Calculated properties

| Crystal | Space group | System | Method | Result |
|---|---|---|---|---|
| Ca2Pd2Sn | P4/mbm | treated as non-magnetic | DFT (r2SCAN) | formation energy per atom -0.7 eV atom⁻¹ |
| Ni9IrPt2 | C2/m | (31-3) surface, slab: large | PET-MAD, on a structure that it relaxed and DFT didn't | H2O adsorption energy from relaxation with a machine-learned potential -0.60 eV; NH3 adsorption energy from relaxation with a machine-learned potential -1.12 eV; ΔE_H2O* − ΔE_NH3* (ML potential, geometry relaxed with the same potential) 0.51 eV |
| HgSn12Se24 | R-3 | - | r²SCAN+rVV10 | B_0 30 GPa |
| Tm2Ru3Ge5 (211) surface | Ibam | - | DFT (r2SCAN) | E_vac − E_F 4.2 eV |
| Gd2ScGaO6 | P2_1/c | - | hybrid DFT (HSE06) | ε(0) 22 |
| cotunnite-type barium dichloride | - | - | hybrid DFT (HSE06) | computed bandgap 6.3 eV |
| indium titanate (In2TiO5) | Cmcm | - | hybrid DFT (HSE06) | computed smallest direct gap 4.52 eV |
| Na2AgSb | Cmcm | - | an optimally tuned hybrid (PBE-based) | tuned short-range exact-exchange mixing parameter 37.0 %; WF spread Ω for the orbital used to tune the hybrid 3.73 Å² |